r2SCAN+rVV10 predicts that Ti(OiPr)4 adsorbed on bare Mo(110) (molecular adsorbate, areal density 0.65 nm⁻²) has a shortest bond from adsorbate O to surface Mo of 2.13 Å, a largest change in Ti-O bond length on adsorption of 0.216 Å, a largest change in C-O bond length on adsorption of 0.045 Å and a largest change in C-H bond length on adsorption of 0.022 Å. rev-vdW-DF2 predicts that CH3OH* on Si-terminated Mo5Si3(110) has a shortest bond from adsorbate O to surface Mo of 2.37 Å, a C-H bond length within the adsorbate of 1.10 Å, a C-O bond length within the adsorbate of 1.47 Å and a O-H bond length within the adsorbate of 0.98 Å. r2SCAN+rVV10 gives MeSO3H adsorbed on bare β-Mo2N(001) (molecular adsorbate, areal density 0.69 nm⁻²) (remark: the surface is metastable, as it has a lower form; at best metastable, as a reacted form is lower in r2SCAN+rVV10) a shortest bond from adsorbate O to surface Mo of 2.30 Å, a shortest hydrogen bond (O-H···N, from the adsorbate's H to the acceptor) of 2.01 Å, a largest change in S-O bond length on adsorption of -0.052 Å, a largest change in O-H bond length on adsorption of 0.048 Å and a largest change in S-C bond length on adsorption of -0.017 Å.